Simulation summary

SiO2(101) (α-cristobalite, single SiOH: 4.9 nm⁻²), C atom (in C7H12HfNO2; bonded to H, 2 C and Hf; one of 5 alike) of the adsorbed product of the step O-Hf(C5H5)(NMe2)2* + H2O2 → O-Hf(C5H5)(NMe2)(OOH)* + HNMe2 (earlier: HfCp(NMe2)3 binds at O-H and loses NMe2 as HNMe2), coverage 0.61 per nm² by r2SCAN ΔSCF on r2SCAN+rVV10 geometries (remark: its lab check passed, but had no case like this; the product may have lower forms) => core-level C 1s binding energy (from the vacuum level of the adsorbate-free surface, calibrated to one measured line) 289.97 eV
Cl-covered Si(100)-p(2×1) with all dimers doubly occupied (one Cl per dimer Si), C atom (in CH3; bonded to 3 H, and to Si of the surface) of reacted GaMe3 (split into C2H6ClGa (with Cl from the slab, with no bond to the surface) and CH3 (on Si)), coverage 0.85 per nm² by PBEsol ΔSCF on r2SCAN+rVV10 geometries (remark: its lab check passed, but had no case like this; other products may be lower) => core-level C 1s binding energy (from the vacuum level of the adsorbate-free surface, calibrated to one measured line) 289.28 eV
pristine Ru(0001), C atom (bonded to 3 H and C) of intact adsorbed BuOH, coverage 0.99 per nm² by RPBE ΔSCF on r2SCAN+rVV10 geometries (remark: its lab check passed, but had no case like this) => core-level C 1s binding energy (from the Fermi level, calibrated to one measured line) 284.44 eV
bare Mo(110), C atom (bonded to H and 2 C, and to Mo of the surface; one of 2 alike) of intact adsorbed RuCp2, coverage 0.89 per nm² by PBEsol ΔSCF on r2SCAN+rVV10 geometries (remark: its lab check passed, but had no case like this; partly dissociated, with a bond stretched by over 18%) => core-level C 1s binding energy (from the Fermi level, calibrated to one measured line) 283.96 eV
a-HfO2 (6.7 F/nm²), C atom (bonded to 3 H and N; one of 2 alike) of intact adsorbed SiMe3(NMe2), coverage 0.84 per nm² by r2SCAN ΔSCF on r2SCAN+rVV10 geometries (remark: its lab check passed, but had no case like this; one small patch, and a learned potential made the glass; the surface is metastable, as it has a lower form) => core-level C 1s binding energy (from the vacuum level of the adsorbate-free surface, calibrated to one measured line) 291.39 eV
clean (0001) face of Al2O3 in the alpha phase, C atom (bonded to 3 H and C; 2.5 Å above the adsorbate-free surface's top heavy atom; one of 2 alike) of intact adsorbed AlEt3, coverage 0.73 per nm² by HSE06 ΔSCF on r2SCAN+rVV10 geometries (remark: its lab check passed, but had no case like this; at best metastable, as a reacted form is lower) => core-level C 1s binding energy (from the vacuum level of the adsorbate-free surface, calibrated to one measured line) 290.17 eV
bare Ir(111), C atom (bonded to O and Co, and to Ir of the surface) of intact adsorbed CoCp(CO)2, coverage 0.98 per nm² by r2SCAN ΔSCF on r2SCAN+rVV10 geometries (remark: its lab check passed, but had no case like this; partly dissociated, with a bond stretched by over 18%; at best metastable, as a reacted form is lower) => core-level C 1s binding energy (from the Fermi level, calibrated to one measured line) 285.83 eV